DFT results

Q: What does LAK on r2SCAN geometries give for an In atom (bonded to 5 O; to 6 O without the defect; 2.48 Å from the defect) at an O vacancy (charge 0; the missing O was bonded to 2 In, 1 Ga and 1 Zn; nearest metals Ga at 1.5 Å, Zn at 1.8 Å, In at 2.0 Å, In at 2.5 Å and Zn at 3.3 Å) in a-InGaZnO$_4$ obtained at a quenching rate of 3 K ps⁻¹ (remark: such values missed their lab check, which had only other elements; a learned potential made the glass)?
A: The QCC C_Q for In-115 is -189 MHz.

Q: What does r2SCAN give for an In atom (bonded to 6 O; 3.07 Å from the defect) at interstitial H (charge +1; as a hydroxyl; nearest metals In at 2.6 Å, In at 2.7 Å, In at 2.8 Å, In at 2.9 Å and In at 3.1 Å) in amorphous In2O3 (remark: such values missed their lab check, which had only other elements; a learned potential made the glass)?
A: The QCC C_Q for In-115 is -236 MHz and the asymmetry parameter of the nuclear quadrupole interaction is 0.68.

Q: What does LAK on r2SCAN geometries give for an In atom (bonded to 5 O; 3.64 Å from the defect) at an O vacancy holding one H (charge -1; as H on metal; the missing O was bonded to 3 In and 1 Zn; nearest metals Zn at 1.6 Å, In at 2.1 Å, In at 2.2 Å, In at 3.6 Å and In at 3.7 Å) in a-In–Ga–Zn–O with cation ratio In:Ga:Zn = 4:1:1 (remark: such values missed their lab check, which had only other elements; a learned potential made the glass; it may ionize in a larger cell; metals trap two of the electrons, and in HSE06 such forms are almost never as stable as charge +1; includes a lasting rearrangement of the glass; the sign means little, as η is near 1)?
A: The QCC C_Q for In-115 is -203 MHz.

Q: What does r2SCAN give for an In atom (bonded to 5 O at 2.06 to 2.31 Å) in a-In–Ga–Zn–O with cation ratio In:Ga:Zn = 2:1:1 (defect-free, quenched sample 1) (remark: such values missed their lab check, which had only other elements; a learned potential made the glass)?
A: The QCC C_Q for In-115 is -161 MHz and the asymmetry parameter of the nuclear quadrupole interaction is 0.30.

Q: What does r2SCAN with semicore states give for an In atom (bonded to 6 O at 2.10 to 2.35 Å) in a-In–Ga–Zn–O with cation ratio In:Ga:Zn = 2:2:1 (defect-free, quenched sample 8) (remark: such values missed their lab check, which had only other elements; a learned potential made the glass)?
A: The QCC C_Q for In-115 is -146 MHz.

Q: What does HSE06 on r2SCAN geometries give for an In atom (bonded to 5 O; to 6 O without the defect; 2.17 Å from the defect) at an O vacancy (charge +2; the missing O was bonded to 3 In and 1 Zn; nearest metals In at 2.0 Å, In at 2.2 Å, In at 2.6 Å, Zn at 2.8 Å and Zn at 2.9 Å) in amorphous indium-zinc oxide (1:3 In:Zn) (remark: such values missed their lab check, which had only other elements; a learned potential made the glass; includes a lasting rearrangement of the glass)?
A: The QCC C_Q for In-115 is 161 MHz.

Q: What does LAK on r2SCAN geometries give for an In atom (bonded to 4 O; 3.78 Å from the defect) at interstitial H (charge -1; as H on metal; nearest metals Ga at 1.8 Å, In at 1.8 Å, In at 2.9 Å, Ga at 3.0 Å and Ga at 3.3 Å) in amorphous In-Ga oxide (In:Ga = 2:1) (remark: such values missed their lab check, which had only other elements; a learned potential made the glass; usually not the lowest form at this charge)?
A: The QCC C_Q for In-115 is -326 MHz.

Q: What does r2SCAN give for an In atom (bonded to 5 O at 2.04 to 2.23 Å) in a-In–Ga–Zn–O with cation ratio In:Ga:Zn = 10:1:1 (defect-free, quenched sample 4) (remark: such values missed their lab check, which had only other elements; a learned potential made the glass)?
A: The QCC C_Q for In-115 is 297 MHz and the asymmetry parameter of the nuclear quadrupole interaction is 0.14.

Q: What does LAK on r2SCAN geometries give for an In atom (bonded to 6 O; 3.99 Å from the defect) at an O vacancy holding two H (charge +2; as one H on metal and a hydroxyl; the missing O was bonded to 2 In and 2 Zn; nearest metals Zn at 2.0 Å, In at 2.1 Å, In at 2.6 Å, Zn at 3.0 Å and Zn at 3.0 Å) in amorphous indium-zinc oxide (1:2 In:Zn) (remark: such values missed their lab check, which had only other elements; a learned potential made the glass)?
A: The QCC C_Q for In-115 is -169 MHz.

Task: estimate the LAK on r2SCAN geometries result for an In atom (bonded to 5 O; to 6 O without the defect; 2.18 Å from the defect) at an O vacancy (charge +2; the missing O was bonded to 1 In and 2 Ga; nearest metals In at 2.2 Å, Ga at 2.2 Å, Ga at 2.3 Å, In at 3.4 Å and Zn at 3.4 Å) in a-In–Ga–Zn–O with cation ratio In:Ga:Zn = 2:3:1 (remark: such values missed their lab check, which had only other elements; a learned potential made the glass).
Answer: QCC C_Q for In-115 -187 MHz

Task: estimate the r2SCAN result for an In atom (bonded to 5 O; 2.63 Å from the defect) at an O vacancy (charge +2; the missing O was bonded to 2 In and 1 Zn; nearest metals Zn at 2.0 Å, In at 2.3 Å, In at 2.6 Å, Ga at 3.2 Å and Zn at 3.3 Å) in amorphous In-Ga-Zn oxide (In:Ga:Zn = 3:1:2) (remark: such values missed their lab check, which had only other elements; a learned potential made the glass).
Answer: QCC C_Q for In-115 342 MHz and asymmetry parameter of the nuclear quadrupole interaction 0.14

Q: What does HSE06 on r2SCAN geometries give for an In atom (with a share of the trapped electrons; neighbours O at 2.08, 2.20, 2.21 and 2.28 Å; nearest metal Zn at 2.98 Å; 2.12 Å from the defect) at an O vacancy (charge 0; the missing O was bonded to 4 In; nearest metals In at 2.0 Å, In at 2.1 Å, In at 2.3 Å, In at 2.4 Å and In at 3.5 Å) in amorphous indium-zinc oxide (5:1 In:Zn) (remark: such values missed their lab check, which had only other elements; a learned potential made the glass; it may ionize in a larger cell)?
A: The QCC C_Q for In-115 is -159 MHz and the asymmetry parameter of the nuclear quadrupole interaction is 0.57.

Task: estimate the HSE06 on r2SCAN geometries result for an In atom (bonded to 4 O at 2.01 to 2.12 Å) in amorphous indium-gallium oxide (1:1 In:Ga) (defect-free, quenched sample 4) (remark: such values missed their lab check, which had only other elements; a learned potential made the glass).
Answer: QCC C_Q for In-115 -338 MHz

Q: What does HSE06 on r2SCAN geometries give for an In atom (bonded to 6 O; 3.78 Å from the defect) at interstitial H (charge -1; as H on metal; nearest metals Zn at 1.6 Å, In at 2.0 Å, Zn at 2.8 Å, Zn at 3.5 Å and Zn at 3.6 Å) in a-In–Ga–Zn–O with cation ratio In:Ga:Zn = 2:1:2 (remark: such values missed their lab check, which had only other elements; a learned potential made the glass; usually not the lowest form at this charge)?
A: The QCC C_Q for In-115 is -280 MHz.

Q: What does r2SCAN give for an In atom (bonded to 6 O; to 5 O without the defect; 3.38 Å from the defect) at interstitial H (charge -1; as H on metal; nearest metals In at 1.7 Å, In at 1.9 Å, In at 2.7 Å, In at 2.8 Å and In at 3.4 Å) in amorphous In-Zn oxide (In:Zn = 1:1) (remark: such values missed their lab check, which had only other elements; a learned potential made the glass; usually not the lowest form at this charge)?
A: The QCC C_Q for In-115 is 306 MHz and the asymmetry parameter of the nuclear quadrupole interaction is 0.63.

Task: estimate the LAK on r2SCAN geometries result for an In atom (bonded to 6 O at 2.07 to 2.31 Å) in a-In–Ga–Zn–O with cation ratio In:Ga:Zn = 5:1:3 (defect-free, quenched sample 1) (remark: such values missed their lab check, which had only other elements; a learned potential made the glass).
Answer: QCC C_Q for In-115 214 MHz